Relaxed structures from a DFT study of Mo substituting for Si at the Σ5 (310)[001] symmetric tilt grain boundary in fluorite NiSi2

They can include metastable forms and reference structures, such as a clean host or a free molecule. Learned potentials proposed many of the starting structures, and made any amorphous part.

A slab (56 Ni and 112 Si atoms), relaxed in r2SCAN with the first 26 atoms held:
168
Lattice="5.3861 8.5162 0 -5.3861 8.5162 0 0 0 37.64" pbc="T T F"
Ni -0.23 6.217 18.13
Ni -0.23 14.733 18.13
Si -4.056 10.479 18.212
Si 1.33 10.479 18.212
Si -1.439 10.577 18.234
Si 3.947 10.577 18.234
Si -1.525 4.531 19.101
Si -1.525 13.046 19.101
Si 1.354 4.805 19.171
Ni -2.628 8.946 19.198
Ni 2.758 8.946 19.198
Si 1.354 13.321 19.171
Ni -4.043 7.02 19.839
Si -1.496 6.996 19.829
Ni 1.343 7.019 19.839
Si 3.89 6.996 19.829
Si 0.082 2.97 19.974
Si 0.082 11.487 19.974
Ni -2.606 5.163 21.07
Ni 2.78 5.162 21.07
Si -3.947 8.991 21.174
Si 1.439 8.991 21.174
Si -1.452 9.127 21.224
Si 3.934 9.127 21.224
Ni 0.034 2.175 22.011
Ni 0.034 10.691 22.011
Si 2.563 4.289 6.575
Si -1.591 2.577 7.241
Si 1.325 11.093 7.246
Si 0.726 3.285 7.679
Si -0.984 11.813 7.684
Si -1.123 4.879 8.008
Si 0.873 13.401 8.018
Si 2.55 6.08 8.117
Ni -0.113 1.106 8.2
Ni -0.158 9.631 8.202
Si 1.11 7.843 8.881
Si 4.002 7.833 8.886
Si -4.045 7.952 8.882
Si -1.61 7.959 8.882
Ni 2.567 12.034 9.028
Ni -2.822 12.352 9.082
Si 1.253 1.989 9.778
Ni -0.3 6.224 9.798
Si 1.233 10.382 9.803
Si 3.889 10.375 9.804
Si -1.521 10.503 9.785
Ni 0.039 14.737 9.803
Si -1.498 4.464 10.603
Si 1.133 4.569 10.635
Ni 2.553 8.663 10.631
Si 1.239 12.974 10.602
Si -1.395 13.084 10.642
Ni -2.834 8.89 10.771
Si 1.153 7.015 11.418
Si 3.959 7.015 11.41
Si -1.524 7.122 11.445
Ni -0.161 2.773 11.499
Si -4.137 7.123 11.454
Ni -0.094 11.289 11.503
Ni -2.827 5.394 12.321
Si 1.233 9.578 12.325
Si 3.886 9.584 12.308
Ni 2.558 5.384 12.36
Si -4.198 9.646 12.392
Si -1.457 9.653 12.373
Si -1.495 3.673 13.145
Si 1.218 3.665 13.14
Si -1.477 12.182 13.137
Ni -0.145 7.907 13.164
Si 1.237 12.19 13.151
Ni -0.155 16.422 13.164
Si -1.496 6.241 14.016
Si 1.218 6.248 14.026
Si 3.879 6.247 14.032
Ni 2.574 10.482 14.017
Si 1.207 14.759 14.01
Ni -2.813 10.507 14.057
Ni -0.134 4.526 14.805
Ni -0.133 13.043 14.806
Si -4.185 8.798 14.861
Si -1.467 8.797 14.878
Si 1.202 8.794 14.862
Si 3.918 8.791 14.88
Si -1.46 2.842 15.694
Si 1.215 2.863 15.71
Ni -2.861 7.13 15.714
Ni 2.523 7.138 15.74
Si -1.459 11.373 15.712
Si 1.216 11.366 15.691
Ni -0.094 1.145 16.546
Si -1.498 5.404 16.483
Si 1.18 5.404 16.523
Ni -0.096 9.662 16.545
Si -1.499 13.92 16.486
Si 1.181 13.92 16.52
Ni -2.832 12.26 17.343
Ni 2.556 12.251 17.327
Si -1.477 7.991 17.389
Si 3.911 7.996 17.395
Si -4.134 7.936 17.6
Si 1.252 7.939 17.606
Si -4.004 6.657 22.082
Si 1.383 6.657 22.082
Si -1.303 6.675 22.176
Si 4.083 6.675 22.176
Si -1.335 3.993 22.71
Si 1.429 3.998 22.709
Si -1.336 12.508 22.71
Si 1.428 12.514 22.71
Ni -2.646 8.307 23.073
Ni 2.74 8.308 23.073
Ni 0.049 5.704 23.704
Si -4.003 10.022 23.745
Si 1.383 10.022 23.745
Ni 0.049 14.22 23.704
Si -1.297 10.026 23.767
Si 4.089 10.026 23.768
Si -4.014 7.401 24.64
Si 1.372 7.401 24.64
Ni -2.652 11.72 24.56
Ni 2.734 11.721 24.56
Si -1.279 7.414 24.668
Si 4.107 7.414 24.668
Ni 0.053 0.624 25.441
Si -1.291 4.853 25.392
Si 1.381 4.851 25.397
Ni 0.053 9.14 25.441
Si -1.291 13.369 25.392
Si 1.382 13.367 25.398
Si -1.314 2.315 26.279
Si 1.406 2.316 26.279
Ni -2.65 6.518 26.289
Ni 2.736 6.517 26.289
Si -1.314 10.831 26.279
Si 1.407 10.832 26.279
Ni 0.043 3.99 27.086
Si -3.964 8.266 27.102
Si -1.33 8.267 27.103
Si 1.422 8.266 27.102
Si 4.056 8.267 27.103
Ni 0.043 12.506 27.086
Ni -2.644 9.942 27.923
Ni 2.742 9.942 27.923
Si -1.294 5.67 27.982
Si 1.382 5.67 27.982
Si -1.294 14.186 27.982
Si 1.382 14.186 27.982
Ni 0.043 7.411 28.637
Ni 0.043 15.927 28.637
Si -1.335 3.157 28.884
Si 1.425 3.154 28.878
Si -1.334 11.673 28.883
Si 1.425 11.67 28.877
Ni -2.65 4.891 29.618
Ni 2.736 4.891 29.618
Si -3.998 9.034 29.713
Si -1.297 9.035 29.72
Si 1.388 9.034 29.713
Si 4.089 9.036 29.72
Ni 0.048 2.183 30.315
Ni 0.047 10.699 30.315
Si -1.158 6.489 30.467
Si 1.246 6.487 30.468
Si -1.158 15.005 30.467
Si 1.246 15.003 30.468
Ni -2.65 7.998 31.138
Ni 2.736 7.998 31.139
